Computed values

non-crystalline Si3N4 with 4.3 surface NH2 and 4.3 surface NH per square nanometer, reaction C3H7Cl2Si* + H2 → C3H8Cl2Si + H* at a full inhibitor layer of trichloro(propyl)silane (bound by Si(nPr)Cl3 + H* → SiC3H7Cl2* + HCl; 2.6 per nm²), surface cell area 1.16 nm², p = 10 Pa
functional: transition-state theory on ωB97M-V//r2SCAN+rVV10
remark: r2SCAN+rVV10 missed its lab check on layers' densities and losses; its edge-sharing tetrahedra may be unusually reactive; one patch of a glass that a learned potential made; the slab has a lower form
250 °C desorption rate constant of the gaseous product, as log10(k/s⁻¹): 11.8

amorphous InGaZnO4, O atom (neighbours Ga at 1.83 Å (which has 4 O), Zn at 1.98 Å (4 O), Zn at 2.10 Å (4 O), In at 2.23 Å (6 O)), defect-free, melt-quenched sample 8, broadened by 1 eV, energy scale aligned to the experimental peak of ZnO
functional: r2SCAN with half a core hole
remark: such values missed their lab check; a learned potential made the glass
O K-edge onset energy (σ = 0.25 Mb): 532.17 eV
intensity-weighted mean energy of the O K-edge absorption (528–548 eV): 539.08 eV
energy position of peak 1 of 3 in the O K-edge X-ray absorption near-edge structure: 534.5 eV
energy of the 2nd of 3 maxima in the oxygen K-edge X-ray absorption spectrum: 538.1 eV
photon energy at the 3rd of 3 O K-edge absorption maxima: 543.2 eV

pristine Ir(111) surface, reaction NH3 → NH2* + H* (dissociative adsorption), surface cell area 1.02 nm²
functional: r2SCAN+rVV10
remark: not checked against measurements
reactant adsorption energy (negative if bound): -1.40 eV
energy change on going from the separated reactants to the product: -1.01 eV

Hf0.5Zr0.5O2:La,Ge (P21/c monoclinic), La on 6.25% and Ge on 3.12% of cation sites, compensating vacancies on 1.56% of O sites, stress-free, Zr15Hf14La2GeO63 SQS supercell, one configuration
functional: r2SCAN+rVV10
ECN(La): 6.2
average bond length l_av of La: 2.361 Å
ECN(Hf): 6.5
average bond length l_av of Hf: 2.121 Å
ECN(Zr): 6.6
average bond length l_av of Zr: 2.141 Å

the gas-phase reaction SO2Cl2 → SOCl2 + O
functional: r2SCAN-D4//PBE0-D3(BJ)
remark: not checked against measurements
reaction enthalpy for bond cleavage at 298 K: 400.8 kJ/mol

wurtzite AlN, Sc substitutional on Al (ScAl)
functional: r2SCAN with HSE06 band edges + a polaron self-interaction correction
remark: less sure for a partly filled d or f shell; the host's gap may be too narrow
E(0/+) - E_VBM: 0.14 eV
E_CBM - E(0/+): 5.46 eV

gaseous gallium triiodide (GaI3), I atom (bonded to Ga; one of 3 alike), molecule in isolation
functional: r2SCAN ΔSCF on r2SCAN+rVV10 geometries
remark: its lab check passed, but lacked some of these elements
vacuum-referenced I 3d5/2 core-level binding energy calibrated against one experimental peak: 626.50 eV
ΔBE(I 3d5/2) vs. I bonded to H in HI(g): -1.06 eV
initial-state contribution to the I 3d5/2 core-level shift relative to I bonded to H in gas-phase HI: 0.10 eV
final-state contribution to the I 3d5/2 core-level shift relative to I bonded to H in gas-phase HI: -1.16 eV

the gas-phase abstraction Pt(MeCp)(CH3)3 + OH → Pt(cyclo[C(CH2)CHCHCHCH])(CH3)3 + H2O
functional: ωB97M-V//ωB97X-D3(BJ)
quantum tunnelling correction factor at 100 °C from the Eckart model for the highest transition state: 1.1
quantum tunnelling correction factor at 200 °C from the Eckart model for the highest transition state: 1.1
quantum tunnelling correction factor at 300 °C from the Eckart model for the highest transition state: 1
quantum tunnelling correction factor at 400 °C from the Eckart model for the highest transition state: 1

bulk Ru [P63/mmc], etch reaction Ru(s) + Hacac(g) → Ru(acac)(g) + 0.5 H2(g)
functional: RPBE//r2SCAN+rVV10
remark: only r2SCAN+rVV10 has a lab check's verdict; another spin state is close in energy
energy of the overall reaction per atom removed: 4.56 eV

CH3C(CH2)NC(CH2)N* dissociation into CH3CCH2* and CH2C(N)N* on the Ni/Si-terminated NiSi(111) surface
functional: RPBE//rev-vdW-DF2
activation energy from the adsorbed reactant: 1.30 eV

hydroxylated alpha-Al2O3 (0001) carrying 15.3 × 10¹⁴ bridging OH/cm², band of the O-H stretch of OH bonded to two Al (the lower in wavenumber of 2 such; 2 modes per cell) at the reacting site before the step O-H* + HfCl4 → O-HfCl3* + HCl, 1.4 nm² supercell
functional: rev-vdW-DF2
average interatomic distance in the bonds that stretch: 0.972 Å

interstitial F at the θ-CuAl2 (101)[010] symmetric tilt grain boundary, solute concentration per unit boundary area: 4.34 nm⁻²
functional: LAK + Landauer transport
remark: the same calculation in r2SCAN missed its lab check on pure metals' clean boundaries; a lower structure of the clean boundary exists; the solute changed the boundary's structure; may not be converged
change in specific resistance relative to the clean grain boundary: 0.485 fΩ m²
resistance–area product (RA): 1.16 fΩ m²
mean electron reflectance: 52.7 %
Landauer conductance per unit cross-sectional area: 0.4533 ×10¹⁵ S/m²

SiCl3OC(CH3)(CHC(CH3)(O))* → acac* + SiCl3* on the Si-terminated NiSi2(111) surface, acac: acetylacetonate
functional: rev-vdW-DF2
remark: not checked against measurements; a lower, chelated state may have been missed
reaction energy at infinite separation of the adsorbed species: -0.16 eV

RhCl(CO)2 + B → Rh(CO)2 + BCl reaction with all species adsorbed on Rh(111)
functional: r2SCAN+rVV10//rev-vdW-DF2
remark: the same calculation in rev-vdW-DF2 missed its lab check; the slab's lower magnetic state isn't used
E_TS − E_IS, with the reactants adsorbed separately as the initial state: 0.54 eV

the aqueous cleavage of the Si-H bond of Si(GeH3)2(SiH3)-H (a cluster model of SiGe) by water, 3 further explicit waters, in pure water, associative path
functional: r2SCAN-D4/SMD//B3LYP-D4
remark: this method missed its lab check; in ωB97M-V/SMD it lies below a neighboring minimum, so is no barrier from that side
ΔG(separated reactants → TS1) for Si-O formation with 2 H transfers at 25 °C: 100.2 kJ/mol

Al [Fm-3m], intrinsic stacking fault on (111)
functional: DFT (r2SCAN)
planar fault energy: 159 mJ/m²
unrelaxed fault energy: 161 mJ/m²